Calculated properties

Q: What does PBEsol give for PdBr2 (Pa-3)?
A: The bulk modulus is 76 GPa.

Task: estimate the HSE12s result for hexagonal TiCuSi (P63/mmc, hexagonal).
Answer: bulk modulus 158 GPa

Q: What does PBEsol give for cubic BaBiS3 (Pm-3m, cubic)?
A: The bulk modulus is 52 GPa.

Task: estimate the PET-OMat-S (machine-learned potential) result for Sn3Si4C3 (R3m).
Answer: bulk modulus 85 GPa

Q: What does PBEsol give for rhombohedral Ac2SH4 (R-3m, rhombohedral)?
A: The bulk modulus is 71 GPa.

Task: estimate the LDA result for tetragonal BaSnCl4 (P4/mmm, tetragonal).
Answer: bulk modulus 50 GPa

Task: estimate the PET-OMAD-S (machine-learned potential) result for monoclinic Zn5S2SeTe2 (Cm, monoclinic).
Answer: bulk modulus 60 GPa

Task: estimate the PET-MAD-S 1.6 (machine-learned potential) result for rhombohedral RbK4CuBi2 (R-3m, rhombohedral).
Answer: bulk modulus 17 GPa

Q: What does r2SCAN give for hexagonal Sc2InS (P63/mmc, hexagonal)?
A: The bulk modulus is 82 GPa.

Task: estimate the PET-OMAD-S (machine-learned potential) result for orthorhombic V3CAs (Cmcm, orthorhombic).
Answer: bulk modulus 192 GPa

Task: estimate the PBEsol result for orthorhombic Ta3Co4Ge2Si2 (Immm, orthorhombic).
Answer: bulk modulus 231 GPa

Task: estimate the MACE-MPA-0 (machine-learned potential) result for hexagonal Nb6FeSb2 (P-62m, hexagonal).
Answer: bulk modulus 182 GPa

Q: What does PET-MAD-S 1.6 (machine-learned potential) give for cubic ordered Ta0.25Nb0.75C (Pm-3m, cubic)?
A: The bulk modulus is 221 GPa.

Task: estimate the SevenNet-l3i5 (machine-learned potential) result for tetragonal RuFe2Al3 (P4/mmm, tetragonal).
Answer: bulk modulus 186 GPa

Q: What does PET-MAD-S 1.6 (machine-learned potential) give for Ta2W3Mo2 (R-3m)?
A: The bulk modulus is 200 GPa.

Task: estimate the PET-OMAD-S (machine-learned potential) result for tetragonal NbPt5Zn2 (I4/mmm, tetragonal).
Answer: bulk modulus 212 GPa

Q: What does PBEsol give for tetragonal Ti2SiGeO8 (I-4m2, tetragonal)?
A: The bulk modulus is 227 GPa.

Q: What does PBEsol give for tetragonal K2HgSiSe4 (I-42m, tetragonal)?
A: The bulk modulus is 24 GPa.

Q: What does HISS give for orthorhombic MgLa3O (Pmmm, orthorhombic)?
A: The bulk modulus is 48 GPa.

Task: estimate the SevenNet-l3i5 (machine-learned potential) result for Co3Zn4 (R-3m) (remark: doubtful: the cells may differ in a second way, such as a distortion that only some of them made, so their differences needn't come from the stated change).
Answer: bulk modulus 120 GPa

Q: What does MACE-MPA-0 (machine-learned potential) give for trigonal BaRhSO6 (P312, trigonal)?
A: The bulk modulus is 104 GPa.

Q: What does PET-OMat-S+D3(BJ) (machine-learned potential) give for Cd3Zn3S2Te4 (Pm)?
A: The bulk modulus is 48 GPa.

Q: What does r2SCAN give for B2 TiRu (Pm-3m)?
A: The bulk modulus is 230 GPa.

Task: estimate the PET-MAD-S 1.6 (machine-learned potential) result for monoclinic K2CaHfSe4 (P2/m, monoclinic).
Answer: bulk modulus 39 GPa